First-principles data

| crystal | symmetry | case | functional | remark | result |
|---|---|---|---|---|---|
| SiGe | C2/c, No. 15 | (001) surface plane, 13.9 Å film, hydrogen-capped | r2SCAN | - | EA 3.7 eV |
| SnGeSi2C4 | Pm | - | HSE06@PBE | - | calculated energy band gap 1.8 eV |
| Ti2VPt | Fm-3m | neutral Pt vacancy, 32-atom cell, from the pure elements | SevenNet-l3i5 (machine-learned potential) | - | defect formation energy 4.3 eV |
| Cd₃ZnS₂Te₂ | Cmm2, No. 35 | substitutional Cu on the Zn site, 1 in 4 | r2SCAN | - | cell parameter a 8.543 angstrom; unit-cell parameter b 8.662 angstrom; unit cell dimension c 6.082 angstrom; mean dopant-site bond length (CN = 4) 2.460 angstrom; change in average atomic volume -0.807 % |
| TiTaAl₆ | Cmmm, No. 65 | neutral Ta vacancy, 32-atom cell | PBEsol | - | average outward displacement of the defect's nearest neighbors -0.013 angstrom; maximum host-atom displacement Δr_max 0.130 angstrom |
| CdZn₃S₄ | Amm2, No. 38 | (010) surface plane, 14.0 Å film | Stillinger-Weber (force field) | - | surface energy per unit area 1.2 J/m2 |
| In6Se5S | Cm | sheet, 1 layer | PBE+D3(BJ) | doubtful | EA 4.3 eV |
| CdSbS₂Br | C2/m, No. 12 | substitutional Na on the Cd site (next to 4 Br and 2 S), 1 in 6 | PET-OMAD-S (machine-learned potential) | - | energy of substitution -0.6 eV |